Crystal & Symmetry & System & Theory & Surface energy σ [J/m^2] \\
\hline
CuRu$_2$NbTa$_2$(110) surface & P4mm, #99 & thickness t = 4.3 Å & GGA-PBEsol & 2.4 \\